With HSE06-D3(BJ)//r2SCAN+rVV10, we obtain for the reaction Zn* + 2 F* + 2 CO(g) → Zn vacancy + ZnF2(CO)2(g) at a top Zn atom (originally bonded to 5 F) on (110)-oriented ZnF2 surface (1.65 nm² surface cell) (remark: not checked against measurements) an overall energy of reaction per atom etched of 3.16 eV.